First-principles data

[r2SCAN] P-decorated Σ3(112)/[1-10] STGB in fcc-Ir, interstitial, 2.76 solute atoms/nm²: nearest-neighbour P–Ir spacing (minimum) = 2.22 Å, QTAIM (Bader) atomic charge of the P solute = 0.35 e, segregation-induced normal expansion of the grain boundary, relative to the undecorated boundary = 0.27 Å